{"formula": "Ag1 Ir1 S2", "sg": "P-3m1, #164", "xc": "vdW-DF-cx", "frequency of the lowest Γ-point optical mode (negative values denote imaginary frequencies) [cm-1]": 28.04}
{"formula": "Pd1 Pt1 Si2", "sg": "P21/m, #11", "case": "-2% biaxial strain in the (100) plane", "xc": "r2SCAN", "cell parameter a [Å]": 5.696, "cell parameter along the b axis [Å]": 3.489, "c lattice constant [Å]": 5.904, "ρ [g/cm³]": 10.12, "nearest-neighbor distance averaged over all atoms [Å]": 2.425, "d_min(Pd–first shell) [Å]": 2.429}
{"formula": "C2 Pb1 Si1 Ti4", "sg": "P-6m2, #187", "xc": "MS1", "DOS within ~0.2 eV of EF [states/eV per atom]": 0.401}
{"formula": "Ga5 Mo1 Ni1 Ta1", "sg": "Pmm2, #25", "xc": "r2SCAN", "formation energy per atom [eV/atom]": -0.22}
{"formula": "Al2 As5 In3", "sg": "C2/m, #12", "xc": "r2SCAN", "mean distance between the arsenic site and the 6 closest atoms [Å]": 2.767}
{"formula": "Co5 Ti1", "sg": "Cm, #8", "case": "+1.5% biaxial strain in the (010) plane, other dimensions held", "xc": "EAM (force field)", "E_strain [meV atom⁻¹]": 5.675, "mean in-plane stress σ∥ (positive = tensile) [GPa]": 4.859}
{"formula": "C2 Ge1 Pb1", "sg": "P3m1, #156", "case": "at 2 GPa", "xc": "r2SCAN+rVV10", "DOS within ~0.4 eV of EF [states/eV per atom]": 0.111}
{"formula": "Sc2Fe2CoAl", "sg": "C2/m", "case": "+2% biaxial strain in the (100) plane, other dimensions held", "xc": "r2SCAN", "DOS within ~0.2 eV of EF [states/eV per atom]": 0.635, "spin polarization ratio near the Fermi energy [%]": -9.81, "maximum atom-resolved spin moment [Bohr magnetons]": 2.301}
{"formula": "LuNi2TaO6", "sg": "R3", "xc": "PBEsol", "bulk modulus B0 [GPa]": 175}
{"formula": "Al1 Ca1 In1 Se4", "sg": "I-4, #82", "xc": "r2SCAN", "remark": "doubtful", "hole effective mass (harmonic mean over directions) [m_0]": 1.303}
{"formula": "B1 Mg2 Pt4", "sg": "Cmmm, #65", "case": "at 6 GPa", "xc": "PET-OMAD-S (machine-learned potential)", "average volume per atom [Å³/atom]": 14.2}
{"formula": "Fe4 Nb1 Rh1", "sg": "F-43m, #216", "case": "spins parallel", "xc": "PBEsol", "average volume per atom [Å³/atom]": 12.1}